Computed values

LiTl5Br6 (C2/m) by r2SCAN+rVV10 => avg. Bader charge (Li) 0.92 e, avg. Bader charge (Tl) 0.66 e, avg. Bader charge (Br) -0.70 e
Mn3 O10 Zn1 (P-1, triclinic) by r2SCAN+U+rVV10 => avg. Bader charge (Zn) 1.36 e, avg. Bader charge (Mn) 2.00 e, avg. Bader charge (O) -0.74 e
Tb2PtAl6Si4 (R-3m) by r²SCAN => avg. Bader charge (Tb) 1.54 e, avg. Bader charge (Pt) -4.42 e, avg. Bader charge (Al) 1.90 e, avg. Bader charge (Si) -2.51 e
ZrSiSb2 (Pm) by r²SCAN => avg. Bader charge (Zr) 1.49 e, avg. Bader charge (Si) -0.33 e, avg. Bader charge (Sb) -0.58 e
Ga3 Mo1 Ru4 (I4/mmm, tetragonal) by r²SCAN => avg. Bader charge (Mo) 0.94 e, avg. Bader charge (Ru) -0.61 e, avg. Bader charge (Ga) 0.50 e
As4 Hg2 Si1 Sn1 (I-4, tetragonal) by r2SCAN+rVV10 => avg. Bader charge (Hg) 0.14 e, avg. Bader charge (Sn) 0.83 e, avg. Bader charge (Si) 1.29 e, avg. Bader charge (As) -0.60 e
BaO (P63/mmc) by r²SCAN => avg. Bader charge (Ba) 1.47 e, avg. Bader charge (O) -1.47 e
Ag3 Ga2 La3 (Cmcm, orthorhombic) by r²SCAN => avg. Bader charge (La) 1.39 e, avg. Bader charge (Ag) -0.97 e, avg. Bader charge (Ga) -0.62 e